At the scalar-relativistic Hartree-Fock level, the Mn–Mo pair (neutral atoms, isolated) (lowest-lying state found, measured from the free-atom dissociation limit) (remark: not checked against measurements) shows an E_int at R = 0.25 Å of 10704.5 eV, an E_int at R = 0.3 Å of 7019.1 eV, an E_int at R = 0.35 Å of 4681.3 eV, an E_int at R = 0.4 Å of 3265.5 eV, an E_int at R = 0.45 Å of 2343.2 eV and an E_int at R = 0.5 Å of 1713.9 eV.

At the scalar-relativistic ωB97M-V level, the Li–Ti pair (neutral atoms, isolated) (lowest-lying state found, measured from the free-atom dissociation limit) (remark: not checked against measurements) shows an E_int at R = 1.3 Å of 5.621 eV, an E_int at R = 1.4 Å of 3.978 eV, an E_int at R = 1.5 Å of 2.888 eV, an E_int at R = 1.6 Å of 2.105 eV, an E_int at R = 1.8 Å of 0.990 eV and an E_int at R = 2 Å of 0.250 eV.

According to scalar-relativistic r2SCAN, an isolated pair of neutral Ge and Xe atoms (lowest electronic state found, relative to the separate atoms) (remark: not checked against measurements) has an E_int at R = 0.7 Å of 836.6 eV, an E_int at R = 0.8 Å of 509.7 eV, an E_int at R = 0.9 Å of 314.8 eV, an E_int at R = 1 Å of 201.0 eV, an E_int at R = 1.1 Å of 133.1 eV and an E_int at R = 1.2 Å of 90.51 eV.

According to scalar-relativistic ωB97M-V, an isolated pair of neutral Si and Sr atoms (lowest electronic state found, relative to the separate atoms) (remark: not checked against measurements) has an E_int at R = 0.2 Å of 9968.1 eV, an E_int at R = 0.25 Å of 6154.8 eV, an E_int at R = 0.3 Å of 4006.6 eV, an E_int at R = 0.35 Å of 2748.3 eV, an E_int at R = 0.4 Å of 1974.6 eV and an E_int at R = 0.45 Å of 1464.5 eV.

At the scalar-relativistic CCSD(T) level, the S–Os pair (neutral atoms, isolated) (lowest-lying state found, measured from the free-atom dissociation limit) (remark: not checked against measurements) shows an E_int at R = 0.9 Å of 203.1 eV.

At the scalar-relativistic ωB97M-V level, the Mg–Hg pair (neutral atoms, isolated) (lowest-lying state found, measured from the free-atom dissociation limit) (remark: not checked against measurements) shows an E_int at R = 0.25 Å of 9083.5 eV, an E_int at R = 0.3 Å of 5829.3 eV, an E_int at R = 0.35 Å of 3933.5 eV, an E_int at R = 0.4 Å of 2753.9 eV, an E_int at R = 0.45 Å of 1972.7 eV and an E_int at R = 0.5 Å of 1437.0 eV.

At the scalar-relativistic CCSD(T) level, an isolated pair of neutral Cl and Ca atoms (lowest electronic state found, relative to the separate atoms) (remark: not checked against measurements) shows an E_int at R = 0.45 Å of 1050.6 eV, an E_int at R = 0.6 Å of 485.7 eV, an E_int at R = 0.7 Å of 318.2 eV, an E_int at R = 0.8 Å of 207.1 eV, an E_int at R = 0.9 Å of 132.5 eV and an E_int at R = 1 Å of 85.87 eV.

According to scalar-relativistic LDA, the Mg–Bi pair (neutral atoms, isolated) (lowest-lying state found, measured from the free-atom dissociation limit) (remark: not checked against measurements; lacks spin-orbit coupling, which matters here) has an E_int at R = 1.6 Å of 12.07 eV, an E_int at R = 1.8 Å of 5.233 eV, an E_int at R = 2 Å of 1.739 eV, an E_int at R = 2.2 Å of 0.041 eV, an E_int at R = 2.4 Å of -0.669 eV and an E_int at R = 2.6 Å of -0.845 eV.

According to scalar-relativistic r2SCAN, an isolated pair of neutral Rb and Xe atoms (lowest electronic state found, relative to the separate atoms) (remark: not checked against measurements) has an E_int at R = 2.2 Å of 6.738 eV, an E_int at R = 2.4 Å of 3.703 eV, an E_int at R = 2.6 Å of 2.013 eV, an E_int at R = 2.8 Å of 1.084 eV, an E_int at R = 3 Å of 0.581 eV and an E_int at R = 3.25 Å of 0.269 eV.

According to scalar-relativistic LDA, an isolated pair of neutral Rb and Hf atoms (lowest electronic state found, relative to the separate atoms) (remark: not checked against measurements; lacks spin-orbit coupling, which matters here) has an E_int at R = 1.8 Å of 8.844 eV, an E_int at R = 2 Å of 3.905 eV, an E_int at R = 2.2 Å of 1.634 eV, an E_int at R = 2.4 Å of 0.546 eV, an E_int at R = 2.6 Å of -0.026 eV and an E_int at R = 2.8 Å of -0.338 eV.

At the scalar-relativistic CCSD(T) level, the C–Mo pair (neutral atoms, isolated) (lowest-lying state found, measured from the free-atom dissociation limit) (remark: not checked against measurements) shows an E_int at R = 0.4 Å of 1003.9 eV, an E_int at R = 0.45 Å of 726.0 eV, an E_int at R = 0.5 Å of 538.6 eV, an E_int at R = 0.6 Å of 310.7 eV, an E_int at R = 0.7 Å of 181.4 eV and an E_int at R = 0.8 Å of 105.3 eV.

According to scalar-relativistic Hartree-Fock, an isolated pair of neutral Ni and Br atoms (lowest electronic state found, relative to the separate atoms) (remark: not checked against measurements) has an E_int at R = 1.2 Å of 42.16 eV, an E_int at R = 1.3 Å of 27.20 eV, an E_int at R = 1.4 Å of 17.27 eV, an E_int at R = 1.5 Å of 10.72 eV, an E_int at R = 1.6 Å of 6.413 eV and an E_int at R = 1.8 Å of 1.506 eV.